Simulation summary

HSE06 gives a C–O defect pair (C$_{\mathrm{i}}$–O$_{\mathrm{i}}$) in 4H-silicon carbide (in its lowest form at each charge) (remark: not checked against measurements) a change in formation energy at a hydrostatic volume change of -1.5% (charge 0) of 393 meV, a change in formation energy at a hydrostatic volume change of +1.5% (charge 0) of -380 meV, a change in formation energy at -2% biaxial strain in the (001) plane (charge 0) of 577 meV, a change in formation energy at +2% biaxial strain in the (001) plane (charge 0) of -579 meV, a change in formation energy at -1% strain under uniaxial stress along [100] in the most favourable orientation (charge 0) of 14 meV and a change in formation energy at +1% strain under uniaxial stress along [100] in the most favourable orientation (charge 0) of -168 meV.

HSE06 gives Al on Si's site in Si2N2O in Cmc21 (in its lowest form at each charge) (remark: not checked against measurements) a change in formation energy at a hydrostatic volume change of -1.5% (charge -1, Fermi level at the valence band top) of 113 meV, a change in formation energy at a hydrostatic volume change of +1.5% (charge -1, Fermi level at the valence band top) of -114 meV, a change in formation energy at -2% biaxial strain in the (001) plane (charge -1, Fermi level at the valence band top) of 266 meV, a change in formation energy at +2% biaxial strain in the (001) plane (charge -1, Fermi level at the valence band top) of -276 meV, a change in formation energy at -1% strain under uniaxial stress along [100] (charge -1, Fermi level at the valence band top) of 65 meV and a change in formation energy at +1% strain under uniaxial stress along [100] (charge -1, Fermi level at the valence band top) of -71 meV.

HSE06 gives a Pt interstitial in α-aluminum oxide in R$\bar{3}$c (in its lowest form at each charge) (remark: not checked against measurements) a change in formation energy at a hydrostatic volume change of -1.5% (charge 0) of 585 meV, a change in formation energy at a hydrostatic volume change of +1.5% (charge 0) of -603 meV, a change in formation energy at -2% biaxial strain in the (001) plane (charge 0) of 941 meV, a change in formation energy at +2% biaxial strain in the (001) plane (charge 0) of -1063 meV, a change in formation energy at -1% strain under uniaxial stress along [100] in the most favourable orientation (charge 0) of 151 meV and a change in formation energy at +1% strain under uniaxial stress along [100] in the most favourable orientation (charge 0) of -195 meV.

HSE06 predicts that a vacancy–O defect pair (V$_{\mathrm{Si}}$–O$_{\mathrm{i}}$) in diamond cubic silicon (in its lowest form at each charge) has a change in formation energy at a hydrostatic volume change of -1.5% (charge -1, Fermi level at the valence band top) of -117 meV, a change in formation energy at a hydrostatic volume change of +1.5% (charge -1, Fermi level at the valence band top) of 100 meV, a change in formation energy at +2% biaxial strain in the (001) plane in the most favourable orientation (charge -1, Fermi level at the valence band top) of -174 meV, a change in formation energy at -1% strain under uniaxial stress along [110] in the most favourable orientation (charge -1, Fermi level at the valence band top) of -246 meV and a change in formation energy at +1% strain under uniaxial stress along [110] in the most favourable orientation (charge -1, Fermi level at the valence band top) of -38 meV.